DFT results

## Al2Te3O9 (space group P6_3/m)
HSE06 results
calculated band gap: 4.90 eV

## Cu2YO4 (space group C2/c)
r2SCAN+U+rVV10 results
modulus of rigidity: 73 GPa
tensile modulus: 193 GPa

## CdGaBr3 (space group Pnma)
r2SCAN+rVV10 results
compression modulus: 19 GPa

## Tc2Sc (space group Fd-3m)
r²SCAN results
modulus of rigidity: 32.5 GPa
tensile modulus: 92.6 GPa

## Bi2Hf3N2 (space group R-3m)
r²SCAN results
formation energy per atom: -1.09 eV/atom

## RuCa3NaO6 (space group R-3c)
HSE06 results
calculated minimum vertical gap between the valence and conduction bands: 2.86 eV

## (10-11) ZrO2 surface (space group R-3)
r²SCAN results
specific surface energy: 0.95 J m-2
expt.: ZrO2 (amorphous): mean surface energy = 0.7 J/m² (surface enthalpy, derived from calorimetric data)

## Ti2GeO6 (space group I4/m)
r²SCAN results
modulus of rigidity: 70 GPa
tensile modulus: 185 GPa

## MnCs2Se2 (space group Pccm)
r2SCAN+rVV10, with faces that a learned potential relaxed and DFT didn't results
formation energy of a 5 nm nanoparticle from MLIP-relaxed slabs (no DFT relaxation): -1.193 eV/atom

## ReRbO4 (space group I4_1/a)
HSE06 results
calculated minimum vertical gap between the valence and conduction bands: 5.78 eV

## ZnAlON (space group P21/c), Be on Al's site
the study of a defect (r2SCAN, against HSE06's band edges, with one trapped carrier's self-interaction removed) results
dopant E_form (mid-gap Fermi level): 2.11 eV

## BiBaO3 (space group R3)
HSE06 results
calculated minimum vertical gap between the valence and conduction bands: 2.85 eV

## RaBON (space group R3c)
r2SCAN+D4 results
compression modulus: 59 GPa

## KTi4GeO2Te2 (space group Amm2)
r²SCAN results
density: 4.82 g/cm³
decomposition energy (negative if stable): 67 meV/atom
cohesive energy: 5.02 eV/atom
DOS at E_F: 0.39 per eV per atom

## MgSi24As28 (space group C2/m)
r2SCAN+rVV10 results
magnetic moment: 0.00 μ_B/atom

## Mg3Se2S (space group Cc), (101) surface
r2SCAN+rVV10 results
specific surface energy: 0.68 J m-2

## YSmGe2 (space group Cmcm)
r²SCAN results
formation energy per atom: -0.95 eV/atom

## PtCu8Ba7Si16O48 (space group P1)
HSE06 results
calculated band gap: 2.38 eV

## ZrNi2Zn3 (space group Imm2)
r²SCAN results
formation energy per atom: -0.34 eV/atom

## Rb7Ga(BF4)Br7 (space group R3m)
HSE06 results
calculated minimum vertical gap between the valence and conduction bands: 4.81 eV
calculated band gap in the presence of spin-orbit coupling: 4.78 eV

## PbAu8O24Se7 (space group P1)
optB86b-vdW results
magnetic moment: 0.00 μ_B/atom

## Ba4Sr4Zn4TaW3O24 (space group P-43m)
r²SCAN results
density: 7.26 g/cm³
decomposition energy (negative if stable): 32 meV/atom
cohesive energy: 5.71 eV/atom
DOS at E_F: 0.26 per eV per atom

## Cr4GaSc3Co4O16 (space group P2)
HSE06 results
calculated minimum vertical gap between the valence and conduction bands: 3.95 eV
calculated band gap in the presence of spin-orbit coupling: 3.92 eV

## Ba2AlTaO6 (space group Fm-3m)
r2SCAN+rVV10 results
modulus of rigidity: 110 GPa
tensile modulus: 275 GPa

## V8Al6NiMgO32 (space group P1)
r2SCAN+rVV10 results
formation energy per atom: -2.61 eV/atom

## Np4CN3 (space group Pm-3m), (100) surface, slab: large
BEEF-vdW, on RPBE's structures results
BEEF-vdW hydrogen adsorption energy E_ads: 0.20 eV
BEEF-vdW nitrogen adsorption energy E_ads: -1.56 eV
ΔE_H* − ΔE_N* from BEEF-vdW: 1.76 eV

## MoNb2CN2 (space group Amm2)
PBEsol results
magnetic moment: 0.00 μ_B/atom

## Ca2Cu2Ga (space group Immm), (112) surface
r²SCAN results
vacuum work function: 3.21 eV

## CuV2O6 (space group P21/c), (100) surface
r²SCAN results
remark: perhaps lowered by a distortion
specific surface energy: 0.48 J m-2

## La4LuON4 (space group C2/m)
r2SCAN+rVV10 results
density: 7.83 g/cm³
decomposition energy (negative if stable): 50 meV/atom
cohesive energy: 6.37 eV/atom
DOS at E_F: 0.17 per eV per atom

## Tm2SrO4 (space group Cmcm)
derived from the study of a defect (r2SCAN, against HSE06's band edges), and from the study of self-trapping (r2SCAN, with the carrier's self-interaction removed) results
hole-to-proton replacement energy: -1.53 eV

## InPt9Ni3Hf3 (space group P-6m2), Vac_Hf×, Hf-rich chemical potentials
r²SCAN results
E_f: 5.06 eV